Calculated properties

Al on Ga's site near the interface of amorphous SiO2 on amorphous InGaZnO4 (model 2), 4.1 Å into the amorphous InGaZnO4 from interface 1 by DFT (r2SCAN) (remark: one site in one model; shallow levels aren't counted) => stable charge across the gap of amorphous InGaZnO4 0.00 e
indium substituting for aluminum near the interface of amorphous Al2O3 on amorphous InGaZnO4, distance to interface 1 = 1.4 Å, in a-Al2O3, O coordination number 4 by hybrid DFT (HSE06) (remark: one site in one model; shallow levels aren't counted) => stable charge across the gap of amorphous InGaZnO4 0.00 e